Simulation summary

DFT (r2SCAN) run on (211) cubic SrMnO3 surface finished: specific surface energy = 1.35 J/m^2